Computed values

We ran DFT (r2SCAN) on SnGe2SiS8 in P-4, No. 81 and found that its Hill-averaged shear modulus G_H is 15.21 GPa, its VRH-averaged elastic modulus E is 37.36 GPa, its elastic constant C11 is 42.38 GPa, its elastic constant C12 is 0.06 GPa and its elastic constant C13 is 23.70 GPa.